Simulation summary

Crystal; Case; Method; Remark; Segregation energy at the most stable site, relative to the most stable site in bulk Al (negative = bound) [eV]
F at the coherent twin boundary of a Σ3 (111)[11̄0] symmetric tilt bicrystal of fcc Al; boundary loaded with 1.21 solute atoms per nm²; PBEsol; "the same calculation in r2SCAN missed its lab check; the solute's site lies off the boundary plane"; -0.04